DFT results

Formula  Space group  Theory  Calculated smallest direct band-gap energy E$_g$,dir [eV]
triclinic Na$_2$Te$_5$  P$\bar{1}$, no. 2  HSE  0.67